DFT results

ordered CdTe₀.₈S₀.₂ (No. 156), (101̄0) face
functional: r2SCAN+rVV10
specific surface energy: 0.32 J/m^2